Crystal & Symmetry & Method & Result \\
\hline
NbCdLaBaO$_{6}$ & P1, no. 1 & r²SCAN shifted to the HSE06 gap & n(589 nm, E nearly ⊥ ac) 2.14; principal refractive index at 589 nm (axis inclined 20° to c) 2.16; n(589 nm) at 49° from the a axis 2.16 \\
K$_{2}$As$_{2}$P & Fmmm, no. 69 & r²SCAN+rVV10 shifted to the HSE06 gap & n$_{a}$(589 nm) 2.70; b-axis refractive index at 589 nm 1.98; n$_{c}$(589 nm) 1.99 \\
lanthanum chromium nitride (La$_{3}$CrN$_{5}$) & I4/mcm, no. 140 & r²SCAN shifted to the HSE06 gap & index of refraction at 589 nm for light polarized perpendicular to the c-axis 3.38; n$_{c}$(589 nm) 3.62 \\
Mn$_{6}$O$_{7}$F$_{5}$ & P1, no. 1 & r²SCAN+U shifted to the HSE06 gap & RI at 589 nm (vibration direction 42° from b) 2.12; principal refractive index at 589 nm (axis inclined 22° to c) 2.41; n(589 nm) at 47° from the a axis 2.83 \\